| Crystal | Case | Functional | Nearest-neighbor distance from the molecule's Cl to surface W [Å] | Δz of the precursor's Hf from the undisturbed layer's top heavy atom, positive above it [Å] | Total Bader charge of the adsorbed molecule [e] |
|---|---|---|---|---|---|
| clean tungsten (110) surface | dichlorobis(cyclopentadienyl)hafnium adsorbed on a full inhibitor layer of aniline (bound by aniline → C6H6N* + ½ H2; 2.0 per nm²), less one molecule per cell,, 1.48 nm² cell | r2SCAN+rVV10 | 2.54 | 0.8 | -0.49 |